Calculations on a pair of neutral F and Rh atoms in vacuum (lowest electronic state found, classical scattering by the repulsive part of the potential, F striking Rh at rest, by laboratory energy) with scalar-relativistic r2SCAN (remark: not checked against measurements) yield a stopping cross section due to elastic nuclear collisions at 118 eV of 86.4 eV Å², a stopping cross section due to elastic nuclear collisions at 355 eV of 156 eV Å², a stopping cross section due to elastic nuclear collisions at 1185 eV of 271 eV Å² and a stopping cross section due to elastic nuclear collisions at 3554 eV of 378 eV Å².
With r2SCAN on rescaled PBEsol geometries, we obtain for an unsupported nanowire of diameter 0.59 nm with its axis along [100], made of cobalt metal in Fm-3m, no. 225 (9 atoms per repeat, 300 K, current along the wire) (remark: not checked against measurements; another spin state competes) a ballistic conductance of 4.89 G₀, a ballistic electrical conductance divided by cross-section area of 1.37 ×10¹⁵ S/m², a ballistic conductance per area normalized to the bulk value of 1.09, a conductivity relative to bulk at the same constant relaxation time of 0.867 and a relative contribution of the majority spin channel to the total ballistic conductance of 41 %.
With B2GP-PLYP-D3(BJ)//ωB97X-D3(BJ), we obtain for the gas-phase electron–Al(O)H collision process yielding the AlH⁺ fragment ion, a neutral O atom and 2 free electrons (remark: not checked against measurements) an E_th (thermochemical, 0 K) of 13.37 eV.
With transition-state theory with Eckart tunneling on PBE0-D3(BJ)//ωB97X-D3(BJ), we obtain for the gas-phase oxidative addition of NH₃ to Ru(CO)₃ to form RuH(NH₂)(CO)₃ (remark: the same calculation in ωB97M-V missed its lab check on rates; overstated, as the saddle lies below the reactants; may be far slower at low pressure) a log10 k at 100 °C (high-pressure limit, k in cm³ molecule⁻¹ s⁻¹) of -10.4, a log10 k at 200 °C (high-pressure limit, k in cm³ molecule⁻¹ s⁻¹) of -11.1, a log10 k at 300 °C (high-pressure limit, k in cm³ molecule⁻¹ s⁻¹) of -11.6 and a log10 k at 400 °C (high-pressure limit, k in cm³ molecule⁻¹ s⁻¹) of -11.8.
With r2SCAN + T-matrix and Boltzmann transport, we obtain for Sn replacing In (Sn_In) in ZB indium monophosphide (charge +1, no free-carrier scattering, 1e20 defects/cm³) (remark: this method missed its lab check on dopants that give free carriers; the defect's scattering is probably a little low) an average phonon-defect scattering rate at 0.5 THz of 0.0037 ns⁻¹, an average phonon-defect scattering rate at 1 THz of 0.074 ns⁻¹, an average phonon-defect scattering rate at 1.5 THz of 1.2 ns⁻¹, an average phonon-defect scattering rate at 2 THz of 13 ns⁻¹ and an average phonon-defect scattering rate at 3 THz of 26 ns⁻¹.
With ωB97M-V//ωB97X-D3(BJ), we obtain for O loss from VO(OH)₃⁺ to give V(OH)₃⁺ in the gas phase (remark: not checked against measurements; unsure, as CCSD(T) disagrees) a ΔE_diss(0 K) of 2.36 eV.
Calculations on one Co atom on suspended single-layer 1H-MoSe₂ containing one Mo vacancy with r2SCAN+rVV10 (remark: this method missed its lab check) yield a depth of the deepest binding site below the free-atom energy (positive if bound) of 7.60 eV, an energy at the most stable site relative to bulk Co of -2.70 eV and an energy relative to an adatom on the pristine sheet at its deepest site of -5.60 eV.
Calculations on interstitial Cl in CuAu-ordered GaAlAs2 in P-4m2 (an ordered alloy) with r2SCAN with HSE06 band edges (remark: a lower state may be missing) yield a zero-phonon line (ZPL) for electron capture at q = 0 of 1.16 eV, a Franck–Condon shift for electron capture at charge 0 of 1.19 eV, an average phonon energy for electron capture in charge state 0 of 15 meV, a lower bound on the Huang–Rhys factor S for electron capture in charge state 0 of 77.6 and a configuration-coordinate crossing-point barrier for electron capture by the 0 charge state of 0.00 eV.
With HSE06 on r2SCAN geometries, we obtain for an In atom (bonded to 6 O; 2.91 Å from the defect) at interstitial H (charge +1; as a hydroxyl; nearest metals Zn at 2.4 Å, In at 2.6 Å, Ga at 2.6 Å, In at 2.8 Å and In at 2.9 Å) in InGaZnO₄ (amorphous, quench rate = 270 K/ps) (remark: such values missed their lab check, which had only other elements; a learned potential made the glass) a ¹¹⁵In quadrupole coupling C_Q (eQV_zz/h) of -173 MHz.
With r2SCAN+rVV10, we obtain for wurtzite GaN alloyed with B at 4.17% of the cation sites ((0001) film at +2% biaxial strain, one quasi-random Ga46B2N48 cell, uniform polarization reversal through the layered hexagonal structure) a transition-state volume per cation of 22.13 Å^3, an axial ratio c/a at the transition state of 1.540 and a calculated band gap (at the transition state) of 2.26 eV.
With binary-encounter-Bethe (BEB) theory on Hartree-Fock orbitals with an ωB97M-V threshold, we obtain for gaseous RhCp(CO)(N2) (name: carbonyl(cyclopentadienyl)(dinitrogen)rhodium) (remark: not checked against measurements; Hartree-Fock's electronic state may differ from DFT's) a maximum total electron-impact ionization cross section of 21.0 Å² and an E(σ_max) for electron-impact ionization of 82 eV.
Calculations on the reaction MoCl5 → MoCl4* + Cl* at a full inhibitor layer of hexanethiol (bound by HexSH → C6H13S* + ½ H2; 5.6 per nm²) on bare TiN(100) (1.78 nm² cell) with rev-vdW-DF2//r2SCAN+rVV10 (remark: not checked against measurements; from a constrained structure, not a true saddle; the inhibitors move aside, over an unknown barrier; the top may be a constrained point on the way into the layer) yield an E_TS − E(separated reactants) of 2.55 eV and a ΔE‡ shift of the TS level by the inhibitor (inhibited − uninhibited, best site on each) of 7.38 eV.